Calculated properties

At the PBE+D3(BJ) level, trigonal hafnium zirconium selenide (Hf2ZrSe6) (P-3m1) (+1.6% biaxial strain parallel to (0001), zero out-of-plane strain) shows an energy relative to the unstrained cell of 5.139 meV/atom and a mean in-plane stress, positive in tension of 2.121 GPa.

At the DFT-r2SCAN level, a 2D sheet of MoSSe (both in-plane lattice constants changed by -1.5%) shows an energy relative to the unstrained cell of 7.337 meV/atom and a mean in-plane stress, positive in tension of -2.518 N/m.

At the DFT-PBEsol level, rock-salt CsI (+3% biaxial strain parallel to (001), zero out-of-plane strain) shows an energy relative to the unstrained cell of 7.149 meV/atom and a mean in-plane stress, positive in tension of 0.647 GPa.

According to DFT-PBE, orthorhombic Au2Cs2I3Cl3 (Fmm2) (ε_[001] = +2.4%, uniaxial) has an energy relative to the unstrained cell of 1.011 meV/atom and a uniaxial stress, positive in tension of 0.345 GPa.

According to SevenNet-0 (machine-learned potential), trigonal Ag2NaBr2I (P3m1) ((11-20) in-plane biaxial strain of +2%) has an energy relative to the unstrained cell of 0.419 meV/atom and a mean in-plane stress, positive in tension of 0.124 GPa.

At the SevenNet-l3i5+D3(BJ) (machine-learned potential) level, trigonal MoWS3Se (P3m1) ((0001) in-plane biaxial strain of -3%) shows an energy relative to the unstrained cell of 26.96 meV/atom and a mean in-plane stress, positive in tension of -8.439 GPa.

At the r2SCAN+rVV10 level, orthorhombic lead zirconium titanium oxide (Pb3Zr2TiO9) (Amm2) (-4.5% biaxial strain parallel to (100), zero out-of-plane strain) shows an energy relative to the unstrained cell of 64.78 meV/atom and a mean in-plane stress, positive in tension of -18.81 GPa.

According to PET-OMAD-S+D3(BJ) (machine-learned potential), rhombohedral indium aluminum oxide (InAl3O6) (R32) ((0001) in-plane biaxial strain of +1%) has an energy relative to the unstrained cell of 2.907 meV/atom and a mean in-plane stress, positive in tension of 4.803 GPa.

At the SevenNet-0+D3(BJ) (machine-learned potential) level, monoclinic hafnium zirconium titanium oxide (HfZrTi2O8) (C2/m) ((100) in-plane biaxial strain of +1%) shows an energy relative to the unstrained cell of 1.870 meV/atom and a mean in-plane stress, positive in tension of 2.590 GPa.

At the DFT-PBE level, monoclinic indium gallium aluminum oxide (InGaAl2O6) (Cm) ([100] axis strained by -3%, remaining dimensions unchanged) shows an energy relative to the unstrained cell of 5.395 meV/atom and a uniaxial stress, positive in tension of -4.772 GPa.

According to DFT-PBE, hexagonal NbYN2S (P-6m2) (ε_[0001] = +1%, uniaxial) has an energy relative to the unstrained cell of 0.734 meV/atom and a uniaxial stress, positive in tension of 1.686 GPa.

According to PET-OMat-S (machine-learned potential), PbSb2O6-type SrSb2O6 (P-31m) (-1.2% biaxial strain in the (0001) plane) has an energy relative to the unstrained cell of 3.669 meV/atom and a mean in-plane stress, positive in tension of -3.287 GPa.

At the PET-MAD-S 1.6+D3(BJ) (machine-learned potential) level, tetragonal hafnium zirconium oxide (HfZr3O8) (P-4m2) (ε_[110] = +1%, uniaxial) shows an energy relative to the unstrained cell of 1.513 meV/atom and a uniaxial stress, positive in tension of 4.326 GPa.

At the DFT-PBE level, tetragonal yttrium scandium indium nitride (YScInN3) (I4mm) ((100) in-plane biaxial strain of -1%) shows an energy relative to the unstrained cell of 3.032 meV/atom and a mean in-plane stress, positive in tension of -3.621 GPa.

According to optB88-vdW, tetragonal zirconium hafnium oxide (ZrHfO4) (P-4m2) ((001) in-plane biaxial strain of +2%) has an energy relative to the unstrained cell of 15.43 meV/atom and a mean in-plane stress, positive in tension of 10.80 GPa.

According to MACE-MPA-0 (machine-learned potential), a 2D sheet of BiSbGa2Te6 (both in-plane lattice constants changed by +6%) has an energy relative to the unstrained cell of 33.65 meV/atom and a mean in-plane stress, positive in tension of 2.505 N/m.